First-principles data

platinum disulphide (PtS2) (P63mc) by r2SCAN+D3(BJ) → cell parameter a 3.537 Å, c lattice constant 10.61 Å, density ρ 7.493 g/cm3, mean nearest-neighbor separation 2.385 Å, mean spacing of neighbouring layers 5.302 Å; vs experimental value: PtS2 (hexagonal, P-3m1): density 7.66 g/cm³ (powder)